Calculated properties

Task: estimate the r2SCAN result for RuIr2Zn9(0001) surface (P6_3/mmc).
Answer: vacuum work function 4.75 eV

Task: estimate the r2SCAN result for Ni3Pt2(102) surface (P-1).
Answer: vacuum work function 5.03 eV

Task: estimate the r2SCAN+rVV10 result for La2YO3(10-13) surface (P-3m1).
Answer: vacuum work function 2.89 eV

Q: What does r2SCAN give for Hf3TaWSi3N(11-22) surface (P-31m)?
A: The vacuum work function is 3.98 eV.

Task: estimate the r2SCAN result for the (20-21) surface of HoAl3 (P63/mmc).
Answer: vacuum work function 4.08 eV

Q: What does r2SCAN give for Cu2Sb-type MnAlGe(111) surface?
A: The vacuum work function is 4.45 eV.

Q: What does r2SCAN give for the (0001) surface of Ti5Pd2C4 (R-3m)?
A: The vacuum work function is 4.07 eV.

Task: estimate the r2SCAN result for Pd6PtAu2Hg9(110) surface (Cmmm).
Answer: vacuum work function 4.35 eV

Q: What does r2SCAN give for HoPd2Ge(100) surface (Pnma)?
A: The vacuum work function is 3.02 eV.

Q: What does r2SCAN give for Ta6CN2(10-10) surface (P-31m)?
A: The vacuum work function is 3.91 eV.

Task: estimate the r2SCAN result for CrSi2(001) surface (I4/mmm) (treated as non-magnetic).
Answer: vacuum work function 4.53 eV
Experiment gives CrSi2 (C40, P6222) a work function of 3.9 eV.

Q: What does r2SCAN give for CuMnS2(010) surface (Pna2_1)?
A: The vacuum work function is 5.85 eV.

Q: What does r2SCAN give for Ni4GeAs(001) surface (Pnma) (treated as non-magnetic)?
A: The vacuum work function is 4.86 eV.

Task: estimate the r2SCAN result for Cr2Mn7Si2B9(010) surface (Cmcm).
Answer: vacuum work function 4.12 eV

Task: estimate the r2SCAN result for Pa2U2Hf5P10(1-10) surface (P-1).
Answer: vacuum work function 3.97 eV

Task: estimate the r2SCAN+rVV10 result for the (0001) surface of CsZr3InSb4 (P6/mmm).
Answer: vacuum work function 3.59 eV

Q: What does r2SCAN give for LuGa3(0001) surface (P6_3/mmc)?
A: The vacuum work function is 4.29 eV.

Q: What does r2SCAN+D4 give for ScAlTe3Cl(0001) surface (P-3m1)?
A: The vacuum work function is 7.22 eV.

Task: estimate the r2SCAN result for ZrAuZn(10-12) surface (P6_3/mmc).
Answer: vacuum work function 4.13 eV

Task: estimate the r2SCAN+rVV10 result for the (10-10) surface of NiAs-type PtBi (P63/mmc).
Answer: vacuum work function 4.21 eV

Q: What does r2SCAN give for the (001) surface of Ra2Hf6N9 (P-1)?
A: The vacuum work function is 2.65 eV.

Task: estimate the r2SCAN result for Ta17C9N10(20-5) surface (C2/m).
Answer: vacuum work function 3.44 eV

Task: estimate the r2SCAN result for WGe2(110) surface (I4/mmm).
Answer: vacuum work function 4.31 eV

Q: What does r2SCAN give for the (0001) surface of Hf5Pd3 (P63/mcm)?
A: The vacuum work function is 3.63 eV.